wurtzite ZnTe (space group P63mc), +3.38% shear strain between [0001] and [1-100] by BEEF-vdW → energy relative to the unstrained cell 1.864 meV/atom, shear stress 0.580 GPa
WMo$_{3}$O$_{12}$ (space group No. 8), (001)-plane biaxial strain: +2.4% by vdW-DF → energy relative to the unstrained cell 4.874 meV/atom, mean in-plane stress, positive in tension 2.035 GPa
Ge3Si (space group P-4m2), -1.5% uniaxial strain along [001] by DFT (r2SCAN) → energy relative to the unstrained cell 1.716 meV/atom, uniaxial stress, positive in tension -1.577 GPa
Rb$_{2}$CsAt$_{3}$ (space group No. 164), (0001)-plane biaxial strain: +0.5% by DFT (LDA) → energy relative to the unstrained cell 0.088 meV/atom, mean in-plane stress, positive in tension 0.053 GPa